Simulation summary

## amorphous multicomponent oxide with In, Ga and Zn cations in a mole ratio of 3:2:1, O atom (bonded to 2 In and 2 Ga; 3.94 Å from the defect) at interstitial H (charge -1; as H on metal; nearest metals Ga at 1.7 Å, Ga at 1.9 Å, Ga at 2.8 Å, Ga at 2.9 Å and In at 3.3 Å)
LAK on r2SCAN geometries results
remark: such values missed their lab check; a learned potential made the glass; usually not the lowest form at this charge
¹⁷O quadrupole coupling constant (C_Q): 0.96 MHz

## amorphous multicomponent oxide with In, Ga and Zn cations in a mole ratio of 1:4:1, O atom (bonded to 2 In and 1 Ga; 3.91 Å from the defect) at an O vacancy (charge 0; the missing O was bonded to 3 In and 1 Ga; nearest metals Ga at 1.6 Å, In at 1.8 Å, In at 2.6 Å, In at 2.7 Å and Ga at 3.2 Å)
r²SCAN results
remark: such values missed their lab check; a learned potential made the glass
¹⁷O quadrupole coupling constant (C_Q): 3.73 MHz
EFG asymmetry parameter η: 0.32

## non-crystalline In-Zn oxide of metal composition In:Zn = 1:2, O atom (bonded to 3 In; 3.24 Å from the defect) at an O vacancy holding one H (charge +1; as H on metal; the missing O was bonded to 2 In and 2 Zn; nearest metals Zn at 1.9 Å, In at 2.3 Å, Zn at 2.6 Å, In at 2.7 Å and Zn at 3.1 Å)
r²SCAN results
remark: such values missed their lab check; a learned potential made the glass
¹⁷O quadrupole coupling constant (C_Q): 4.28 MHz
EFG asymmetry parameter η: 0.70

## amorphous InGaZnO4 cooled from the melt at 3 K/ps, O atom (bonded to 2 Ga and 1 Zn; 3.31 Å from the defect) at interstitial H (charge +1; as a hydroxyl; nearest metals In at 2.6 Å, In at 2.6 Å, In at 2.6 Å, Zn at 2.7 Å and Zn at 3.0 Å)
r²SCAN results
remark: such values missed their lab check; a learned potential made the glass
¹⁷O quadrupole coupling constant (C_Q): 5.13 MHz
EFG asymmetry parameter η: 0.15

## non-crystalline In-Zn oxide of metal composition In:Zn = 1:5, O atom (bonded to 3 In and 1 Zn; 3.54 Å from the defect) at interstitial H (charge +1; as a hydroxyl; nearest metals Zn at 2.4 Å, Zn at 2.5 Å, Zn at 2.5 Å, Zn at 2.6 Å and In at 2.7 Å)
r²SCAN results
remark: such values missed their lab check; a learned potential made the glass
¹⁷O quadrupole coupling constant (C_Q): 2.62 MHz
EFG asymmetry parameter η: 0.82

## amorphous multicomponent oxide with In, Ga and Zn cations in a mole ratio of 1:3:6, O atom (bonded to 1 Ga and 3 Zn; 2.80 Å from the defect) at an O vacancy holding one H (charge -1; as H on metal; the missing O was bonded to 1 Ga and 2 Zn; nearest metals Ga at 1.8 Å, Zn at 1.9 Å, Zn at 2.5 Å, Ga at 2.9 Å and Zn at 3.4 Å)
HSE06 on r2SCAN geometries results
remark: such values missed their lab check; a learned potential made the glass; it may ionize in a larger cell; metals trap two of the electrons, and in HSE06 such forms are almost never as stable as charge +1
¹⁷O quadrupole coupling constant (C_Q): 2.77 MHz

## amorphous multicomponent oxide with In, Ga and Zn cations in a mole ratio of 2:3:1, O atom (bonded to 3 Ga and 1 Zn at 1.94 to 2.11 Å), defect-free, quenched sample 5
r2SCAN with semicore states results
remark: such values missed their lab check; a learned potential made the glass
¹⁷O quadrupole coupling constant (C_Q): 1.64 MHz

## amorphous multicomponent oxide with In, Ga and Zn cations in a mole ratio of 3:1:1, O atom (neighbours In at 2.04 Å (which has 6 O), In at 2.10 Å (5 O), In at 2.10 Å (6 O); 2.81 Å from the defect) at an O vacancy holding one H (charge +1; as H on metal; the missing O was bonded to 2 In, 1 Ga and 1 Zn; nearest metals Ga at 1.7 Å, In at 2.2 Å, In at 2.3 Å, Zn at 2.7 Å and Ga at 3.2 Å)
r²SCAN results
remark: such values missed their lab check; a learned potential made the glass; includes a lasting rearrangement of the glass
¹⁷O quadrupole coupling constant (C_Q): 4.49 MHz
EFG asymmetry parameter η: 0.72

## non-crystalline In-Ga oxide of metal composition In:Ga = 1:2, O atom (bonded to 2 In and 1 Ga; to 2 In and 2 Ga without the defect; 2.24 Å from the defect) at an O vacancy (charge +2; the missing O was bonded to 2 In and 2 Ga; nearest metals Ga at 2.3 Å, In at 2.4 Å, Ga at 2.4 Å, In at 2.4 Å and Ga at 3.3 Å)
r²SCAN results
remark: such values missed their lab check; a learned potential made the glass
¹⁷O quadrupole coupling constant (C_Q): 4.54 MHz
EFG asymmetry parameter η: 0.47

## non-crystalline In-Zn oxide of metal composition In:Zn = 2:1, O atom (bonded to 3 In and 1 Zn; 2.58 Å from the defect) at interstitial H (charge -1; as a hydroxyl; nearest metals Zn at 2.5 Å, Zn at 2.6 Å, In at 2.7 Å, In at 2.8 Å and In at 2.9 Å)
HSE06 on r2SCAN geometries results
remark: such values missed their lab check; a learned potential made the glass; metals trap two of the electrons, and in HSE06 such forms are almost never as stable as charge +1; includes a lasting rearrangement of the glass
¹⁷O quadrupole coupling constant (C_Q): 3.57 MHz

## non-crystalline Ga-Zn oxide of metal composition Ga:Zn = 2:1, O atom (bonded to 3 Ga; 3.63 Å from the defect) at interstitial H (charge +1; as a hydroxyl; nearest metals Ga at 2.4 Å, Zn at 2.4 Å, Ga at 2.6 Å, Ga at 3.1 Å and Ga at 3.3 Å)
r²SCAN results
remark: such values missed their lab check; a learned potential made the glass
¹⁷O quadrupole coupling constant (C_Q): 5.50 MHz
EFG asymmetry parameter η: 0.36

## amorphous multicomponent oxide with In, Ga and Zn cations in a mole ratio of 2:1:3, O atom (bonded to 3 In and 1 Ga; 2.98 Å from the defect) at interstitial H (charge -1; as H on metal; nearest metals Zn at 1.6 Å, In at 1.9 Å, In at 3.1 Å, In at 3.3 Å and Zn at 3.5 Å)
LAK on r2SCAN geometries results
remark: such values missed their lab check; a learned potential made the glass; usually not the lowest form at this charge
¹⁷O quadrupole coupling constant (C_Q): 3.21 MHz

## non-crystalline In-Ga oxide of metal composition In:Ga = 2:1, O atom (bonded to 3 In and 1 Ga at 1.84 to 2.26 Å), defect-free, quenched sample 3
r2SCAN with semicore states results
remark: such values missed their lab check; a learned potential made the glass
¹⁷O quadrupole coupling constant (C_Q): 2.43 MHz

## amorphous Ga2O3, O atom (bonded to 3 Ga; 2.42 Å from the defect) at an O vacancy (charge +2; the missing O was bonded to 4 Ga; nearest metals Ga at 2.0 Å, Ga at 2.1 Å, Ga at 2.5 Å, Ga at 2.7 Å and Ga at 3.1 Å)
HSE06 on r2SCAN geometries results
remark: such values missed their lab check; a learned potential made the glass
¹⁷O quadrupole coupling constant (C_Q): 6.21 MHz

## amorphous In-Ga-Zn oxide (In:Ga:Zn = 5:1:6), O atom (bonded to 2 In and 1 Zn at 1.92 to 2.15 Å), defect-free, quenched sample 5
LAK on r2SCAN geometries results
remark: such values missed their lab check; a learned potential made the glass
¹⁷O quadrupole coupling constant (C_Q): 4.49 MHz

## non-crystalline Ga-Zn oxide of metal composition Ga:Zn = 5:1, O atom (bonded to 3 Ga; 2.95 Å from the defect) at an O vacancy holding one H (charge +1; as H on metal; the missing O was bonded to 2 Ga and 1 Zn; nearest metals Ga at 1.7 Å, Zn at 2.0 Å, Ga at 2.5 Å, Ga at 2.8 Å and Ga at 3.2 Å)
HSE06 on r2SCAN geometries results
remark: such values missed their lab check; a learned potential made the glass
¹⁷O quadrupole coupling constant (C_Q): 5.55 MHz

## non-crystalline In-Ga oxide of metal composition In:Ga = 1:5, O atom (bonded to 1 In and 2 Ga at 1.81 to 2.30 Å), defect-free, quenched sample 3
LAK on r2SCAN geometries results
remark: such values missed their lab check; a learned potential made the glass
¹⁷O quadrupole coupling constant (C_Q): 5.27 MHz

## non-crystalline Ga-Zn oxide of metal composition Ga:Zn = 1:1, O atom (bonded to 1 Ga and 2 Zn; 3.61 Å from the defect) at an O vacancy (charge +2; the missing O was bonded to 1 Ga and 3 Zn; nearest metals Ga at 2.2 Å, Zn at 2.7 Å, Zn at 2.8 Å, Zn at 2.8 Å and Zn at 3.1 Å)
r²SCAN results
remark: such values missed their lab check; a learned potential made the glass; includes a lasting rearrangement of the glass; the sign means little, as η is near 1
¹⁷O quadrupole coupling constant (C_Q): -4.83 MHz
EFG asymmetry parameter η: 0.94

## amorphous multicomponent oxide with In, Ga and Zn cations in a mole ratio of 1:1:2, O atom (bonded to 2 In and 2 Zn; to 2 In and 1 Zn without the defect; 3.17 Å from the defect) at an O vacancy holding one H (charge -1; as H on metal; the missing O was bonded to 1 In, 1 Ga and 2 Zn; nearest metals In at 1.6 Å, Ga at 1.6 Å, Zn at 2.5 Å, Ga at 2.9 Å and Zn at 2.9 Å)
LAK on r2SCAN geometries results
remark: such values missed their lab check; a learned potential made the glass; metals trap two of the electrons, and in HSE06 such forms are almost never as stable as charge +1
¹⁷O quadrupole coupling constant (C_Q): -2.96 MHz

## non-crystalline In-Zn oxide of metal composition In:Zn = 5:1, O atom (bonded to 1 In and 3 Zn; 3.31 Å from the defect) at an O vacancy with one H 3.4 Å away (charge -1; as H on metal; the missing O was bonded to 3 In and 1 Zn; the metals nearest to the vacant site are In at 1.7 Å, In at 2.0 Å, In at 2.4 Å, In at 2.5 Å and Zn at 3.7 Å)
LAK on r2SCAN geometries results
remark: such values missed their lab check; a learned potential made the glass; the structure isn't a minimum in HSE06; it may ionize in a larger cell; metals trap two of the electrons, and in HSE06 such forms are almost never as stable as charge +1
¹⁷O quadrupole coupling constant (C_Q): 2.18 MHz

## non-crystalline Ga-Zn oxide of metal composition Ga:Zn = 1:2, O atom (bonded to 1 Ga and 3 Zn; 3.91 Å from the defect) at an O vacancy (charge 0; the missing O was bonded to 3 Ga and 1 Zn; nearest metals Ga at 1.6 Å, Ga at 1.7 Å, Ga at 2.1 Å, Zn at 2.4 Å and Ga at 3.1 Å)
LAK on r2SCAN geometries results
remark: such values missed their lab check; a learned potential made the glass
¹⁷O quadrupole coupling constant (C_Q): 2.32 MHz

## amorphous In-Zn oxide (In:Zn = 1:1), O atom (bonded to 3 In and 1 Zn; 3.50 Å from the defect) at an O vacancy holding two H (charge +2; as one H on metal and a hydroxyl; the missing O was bonded to 3 In and 1 Zn; nearest metals Zn at 1.8 Å, In at 2.2 Å, In at 2.3 Å, In at 2.8 Å and In at 3.0 Å)
LAK on r2SCAN geometries results
remark: such values missed their lab check; a learned potential made the glass
¹⁷O quadrupole coupling constant (C_Q): 2.80 MHz

## non-crystalline In-Ga oxide of metal composition In:Ga = 1:1, O atom (bonded to 2 In and 1 Ga; to 2 In and 2 Ga without the defect; 1.82 Å from the defect) at an O vacancy with one H 3.0 Å away (charge +1; as H on metal; the missing O was bonded to 2 In and 2 Ga; the metals nearest to the vacant site are In at 2.2 Å, Ga at 2.4 Å, Ga at 2.4 Å, In at 2.8 Å and Ga at 3.4 Å)
r²SCAN results
remark: such values missed their lab check; a learned potential made the glass
¹⁷O quadrupole coupling constant (C_Q): 5.60 MHz
EFG asymmetry parameter η: 0.50

## non-crystalline In-Ga oxide of metal composition In:Ga = 3:1, O atom (bonded to 3 In at 2.04 to 2.09 Å), defect-free, quenched sample 6
r2SCAN with semicore states results
remark: such values missed their lab check; a learned potential made the glass
¹⁷O quadrupole coupling constant (C_Q): 4.34 MHz